DFT results

1. ScRhCuSi₂(100) surface in I4̄m2, 3.8 Å thick film: SOGGA work function 4.37 eV